DFT results

compound	space group	theory	conduction-band effective mass [mₑ]
Th2N2Se	P63/mmc	r²SCAN	0.62
C10H16Br2N2O2S	P-1	r²SCAN+rVV10	28.00
CsMgCl3·6H2O	C2/c	r²SCAN	0.49
ZrCuSiAs-type LaMnAsO	-	r²SCAN	3.90
BaLaCoTaO6	Cm	r²SCAN+U	3.40
Sr3Mn2TiO9	P-3m1	r²SCAN+U	0.61
Sr2TbPaO6	P21/c	r²SCAN	32.00
IrWTe4	Cm	r²SCAN+rVV10	1.20
RbKBeBr4	P21/m	r²SCAN+rVV10	0.36
Dy2Sn2O7	Fd-3m	r²SCAN	0.36
K2ZrS4	Pbca	r²SCAN+rVV10	6.60
MnAlSi	Pnma	r²SCAN	1.30
YSbO2S	P21/m	r²SCAN	0.74
SbPoCl	P63mc	r²SCAN+rVV10	0.13
BaLa5Cr5TiO18	P3	r²SCAN+U	4.60
AgRhS2	P63/mmc	r²SCAN	0.32
C16H18O6	P-1	r²SCAN+rVV10	4.60
NiN2Se2	C2/m	r²SCAN+rVV10	0.79
Na2Hg2OsO6	C2/m	r²SCAN	2.90
C4H32N2O20P4Zn	P-1	r²SCAN+rVV10	0.73
Ba3Ca3Cr2N8	P212121	r²SCAN	1.80
K2AsH	Cmcm	r²SCAN+rVV10	0.30
Cs2HgCdF6	Fm-3m	r²SCAN	0.44
KNa2LiH4	Cmcm	r²SCAN	0.62
Li2SrRu2O7	I4/mmm	r²SCAN	0.26
Cs2HgBr2F2	I4/mmm	r²SCAN+rVV10	0.51
Pb5Zr2Ti3O15	Pmm2	r²SCAN	3.00
BaCaTe2	Pmmn	r²SCAN+rVV10	0.39
C10H8Er2N4O14S	C2/c	r²SCAN+rVV10	8.70
NaMgP	P4/nmm	r²SCAN	0.37
TlHgUCl6	P-31c	r²SCAN+rVV10	38.00
Na2TiSb2Se6	C2/m	r²SCAN+rVV10	3.40